Calculated properties

ωB97M-V//ωB97X-D3(BJ) run on gas-phase reaction HfCp2Cl2 + Si(NH2)4 → Hf(NH2)Cp2Cl + SiCl(NH2)3, second reactant: a molecular model of an amino group; surface modeled: silicon nitride finished: Eckart tunneling correction factor for the highest transition state at 100 °C = 1, Eckart tunneling correction factor for the highest transition state at 200 °C = 1, Eckart tunneling correction factor for the highest transition state at 300 °C = 1, Eckart tunneling correction factor for the highest transition state at 400 °C = 1